Simulation summary

Formula & Symmetry & Case & Method & Remark & Result \\
\hline
PtVSe4 & - & phosphorus on the selenium site (P_{Se}) (site 3 of 4) in a sheet, P doping level: 3.12% & DFT-PBEsol & doubtful: the moment doesn't fit the electron count, so bands are partly filled on this k-mesh & net magnetic moment of the simulation cell (spin only) 6.088 Bohr magnetons; highest spin moment of any atom 0.904 Bohr magnetons \\
Ni3Pt2Co2 & C2/m & (100)-oriented surface, film thickness 12.0 Å & BEEF-vdW & doubtful: it includes the strain energy of another functional's geometry & γ_surf 2.25 J m-2 \\
LaPtGe2 & P21/m & Sn substituting for Ge (3-fold site), 1 in 16 & vdW-DF3-opt2 & - & electronic density of states near the Fermi level (within about 0.4 eV) 0.396 states/eV per atom \\
La2Pd4Ge3Si & P-4m2 & Ag substituting for Pd (site 1 of 3), 1 in 16 & DFT-HSE06 & - & electronic density of states near the Fermi level (within about 0.4 eV) 0.390 states/eV per atom \\
NbTa7N6 & C2/m & - & DFT-r2SCAN & - & bulk elastic modulus 325 GPa \\
Mn2SrC2 & I4/mmm & (100)-oriented surface, film thickness 5.3 Å & DFT-PBEsol & - & calculated band-gap energy 0.00 eV \\
Au9Mg2 & C2/m & (001)-oriented surface, film thickness 6.2 Å & DFT-PBEsol & - & electronic density of states near the Fermi level (within about 0.2 eV) 0.354 states/eV per atom \\
NbTaMo2As6 & Cm & - & MACE-MPA-0 (machine-learned potential) & - & mean atomic volume 18.3 A^3/atom \\
NbV4W5 & P4/mmm & (110) surface, 8.7 Å film & r2SCAN+SOC & - & work function φ 4.84 eV \\
In2K3Br5 & I4/mmm & (110)-oriented surface, film thickness 6.5 Å & DFT-PBEsol & - & EA 1.99 eV \\
AgZnCsS2 & Cmme & - & DFT-HSE06 & - & strong optical absorption onset E_onset at 10 μm⁻¹ 4.020 eV; reflectance at 589 nm 13.66 %; refractive index n (λ = 589 nm) 2.172; k (589 nm) 0.000; refractive index n (λ = 193 nm) 2.156; k (193 nm) 1.469 \\
Cu4Co3Sc2 & Fmmm & - & DFT (LDA) & - & magnetization M 0.31 μB/atom \\